First-principles data

VW₂Si₆ (I4/mmm, tetragonal), Ta_V, 1-in-4 replacement / MACE-MPA-0 (machine-learned potential) / substitution energy E_sub 0.21 eV
Cs₃LaI₆ (P4₂/m, tetragonal), Cl_I (5-fold site), 1-in-24 replacement / GGA-PBEsol / substitution energy E_sub -0.74 eV